First-principles data

compound, space group, case, method, remark, result
acetic acid adsorbed on amorphous SiO2 with 2.1 OSiMe3 and 2.1 OH per nm², -, "adsorbed without dissociation, 0.69/nm²", RPBE-D3//r²SCAN+rVV10, "not checked against measurements; one small patch, and a learned potential made the glass; the surface is metastable, as it has a lower form; at best metastable, as a reacted form is lower in r2SCAN+rVV10", binding energy to the surface (negative if bound) -0.60 eV
a free-standing (001) film of 16 cation layers cut from rutile (P42/mnm) TiO2, -, bare, r²SCAN+rVV10, this method missed its lab check, "interlayer relaxation between cation layers 1 and 2 relative to the bulk (numbered from the surface, averaged over both faces) -43.3 %; interlayer relaxation between cation layers 2 and 3 relative to the bulk (numbered from the surface, averaged over both faces) 37.3 %; interlayer relaxation between cation layers 3 and 4 relative to the bulk (numbered from the surface, averaged over both faces) -25.4 %; interlayer relaxation between cation layers 4 and 5 relative to the bulk (numbered from the surface, averaged over both faces) 22.4 %; interlayer relaxation between cation layers 5 and 6 relative to the bulk (numbered from the surface, averaged over both faces) -17.7 %; interlayer relaxation between cation layers 6 and 7 relative to the bulk (numbered from the surface, averaged over both faces) 16.5 %"
CH2CHCH adsorbed on Si/Ti-terminated C54-TiSi2(131) (axes a < b < c), -, -, rev-vdW-DF2, -, "smallest bond length between C of the adsorbate and Si of the surface 1.88 Å; smallest bond length between C of the adsorbate and Ti of the surface 2.28 Å; smallest bond length between H of the adsorbate and Ti of the surface 2.07 Å; r_max(C–H), adsorbate-internal bonds 1.12 Å; length of the longest C-C bond within the adsorbed species 1.43 Å"
monoclinic P21/c phase of HfO2 with 6.25 cat.% Si and an uncompensated O-vacancy site fraction of 3.12%, -, "fully relaxed, single Hf30Si2O62 SQS", r²SCAN+rVV10, -, β 99.4 deg; volume per cation 34.05 Å³
gaseous AlMeBr, -, name: bromo(methyl)aluminium, ωB97M-V//ωB97X-D3(BJ), not checked against measurements, VIE 7.63 eV; VEA 1.26 eV; AEA 1.71 eV; vertical detachment energy of the anion 2.06 eV
cubic zirconium nitride (ZrN), Fm-3m, H at a vacancy trap on the Zr sublattice, r²SCAN, not checked against measurements, log₁₀ cv for 50% H trapping at 100 °C (cv in vacancies per host atom) -9.0; log₁₀ cv for 50% H trapping at 400 °C (cv in vacancies per host atom) -5.4; log₁₀ cv for 50% H trapping at 800 °C (cv in vacancies per host atom) -3.8
bixbyite indium oxide, Ia-3, "Ru interstitial (Ru_i), at the energy minimum of the migration path", r²SCAN, the supercell may bias an open shell's anisotropy; a doubtful electronic state; not checked against measurements, "P_min (q = +2, EF at VBM), lowest principal value of the elastic dipole tensor Pij (P > 0 for expansion) 9.9 eV; intermediate principal double-force moment of the defect (elastic dipole, positive = expansive), charge +2, Fermi level at the top of the valence band 9.9 eV; maximum principal elastic dipole, charge +2, EF − E_VBM = 0 (positive for expansion) 11.1 eV"
cubic copper (Cu), Fm-3m, "Ru at a substitutional site (Ru_Cu), periodic simulation cell of 108 sites", r²SCAN, -, QTAIM atomic charge q(Ru) -0.26 e; shortest Ru-Cu interatomic distance 2.56 Å; off-center displacement of Ru 0.00 Å; number of atoms in the first coordination shell around Ru 12; defect relaxation volume 3.2 Å³; isotropic elastic dipole P_iso 3.3 eV
SrAg2Ge2, I4/mmm, -, LAK, not checked against measurements, ρ₀λ product along a (constant mean free path approximation) 18.6 ×10⁻¹⁶ Ω m²; c-axis ρ₀λ figure of merit in the constant-mean-free-path approximation 13.1 ×10⁻¹⁶ Ω m²; orientation-averaged ρ₀λ figure of merit in the constant-mean-free-path approximation 16.3 ×10⁻¹⁶ Ω m²
formation of CH3* and I* from CH3I* on the Mo/N-terminated β-Mo2N(001) slab, -, -, rev-vdW-DF2, this method missed its lab check, activation energy from the adsorbed reactant 0.24 eV; transition-state energy relative to the gas-phase reactant -0.91 eV
oxygen-vacancy–nitrogen complex near the amorphous SiO2/amorphous InGaZnO4 interface (model no. 2), -, "in the amorphous InGaZnO4, 2.3 Å away from interface 1", HSE06, one site in one model; a metastable level; the glass itself may hold the carrier; includes a wider rearrangement of the stack; this method missed its lab check, (+1/0) charge transition level above the VBM of amorphous InGaZnO4 2.33 eV
isolated Sc atom on unsupported graphene with a 21.8° tilt GB made up of five- and seven-membered rings, -, -, RPBE on r²SCAN+rVV10 geometries, the same calculation in r2SCAN+rVV10 missed its lab check, "E_bind at the most favourable binding site, free-atom reference, positive when bound 1.95 eV; energy at the penetration transition state, referenced to the free atom 3.48 eV; ΔE_min (ref. adatom on pristine sheet) -1.09 eV; energy of the penetration transition state referenced to the adatom on the pristine sheet 4.34 eV"